Computed values

formula  space group  case  theory  remark  result
(11-21)-oriented Ga2Ni4Ti3 surface  P-3m1, no. 164  NSP calculation  r2SCAN meta-GGA  -  surface energy 2.1 J/m2
(110)-oriented Heusler FeCo2Si surface  -  -  PET-MAD, on structures that it relaxed and DFT didn't  on (110), next to Co and Fe  energy of H2's fragments side by side by a learned potential, which relaxed the structures -1.73 eV
ZnCN2  I-42d  -  HSE06 hybrid DFT  -  magnetic moment 0.0 μB/atom
BiTlTe2  R-3m, no. 166  -  r2SCAN with spin-orbit coupling  -  inversion energy by r2SCAN (negative if inverted) -0.24 eV
wadsleyite (Mg2SiO4)  Imma  Sb on Si's site  r2SCAN, against HSE06's band edges  -  defect's donor level, below the conduction-band bottom 3.30 eV; defect's acceptor level, above the valence-band top 4.12 eV; defect's deepest level, from the nearer band edge 3.30 eV
ZnSc3O  Pm-3m, no. 221  -  r2SCAN meta-GGA  -  formation energy -1.5 eV/atom
SnC2O4  C2/c, no. 15  -  r2SCAN+rVV10  -  magnetic moment 0.0 μB/atom
(21-30)-oriented Al3Ga2CuEr3 surface  P-62m, no. 189  -  r2SCAN meta-GGA  -  surface energy 1.4 J/m2
Sn4GeTe4Se  R3m, no. 160  -  r2SCAN+rVV10  -  density 6.29 g/cm³; energy above competing phases 28 meV/atom; cohesive energy 3.32 eV/atom
Co3Fe2Ge  Immm, no. 71  -  r2SCAN meta-GGA  -  volume 12 Å³/atom
Be2IrTi  Fm-3m, no. 225  -  r2SCAN meta-GGA  -  magnetic moment 0.0 μB/atom
MgRuO4  P2/c  -  r2SCAN meta-GGA  -  formation energy -1.6 eV/atom